| compound | symmetry | method | result |
|---|---|---|---|
| Pt2PdMg | No. 123 | r²SCAN | real part of the dielectric constant at a wavelength of 633 nm -9.2; imaginary part of the dielectric function at 633 nm 19 |
| CaTlLiO3 | No. 11 | r²SCAN | formation energy from the elements -1.8 eV per atom |
| TmCoSi2 | Cmcm | r²SCAN | Vzz at the Co nucleus -0.67 ×10²¹ V/m²; asymmetry parameter of the electric field gradient at Co 0.75; absolute value of eQV_zz/h at the cobalt nucleus 6.78 MHz; highest-frequency Co NQR line 1.36 MHz |
| Au2NbTa | No. 51 | r²SCAN | energy width ΔE of the hyperbolic window 0.00 eV; absorptive part ε2 of the interband dielectric function averaged from 800 to 2500 nm 30 |
| SnGaIn2Ca | No. 63 | r²SCAN | avg. Bader vol. (Ca) 14.5 Å3; avg. Bader vol. (In) 27.0 Å3; avg. Bader vol. (Ga) 24.3 Å3; avg. Bader vol. (Sn) 31.1 Å3 |
| AuCsBrCl2 | No. 139 | r2SCAN+rVV10 | cell volume per atom 31 Å³/atom |
| CrFe2Rh3 | Cmmm | r²SCAN | avg. Bader vol. (Cr) 10.4 Å3; avg. Bader vol. (Fe) 10.3 Å3; avg. Bader vol. (Rh) 16.9 Å3 |
| RhMgLiF6 | No. 102 | r²SCAN | electron effective mass in the ab plane 2.0 m₀ |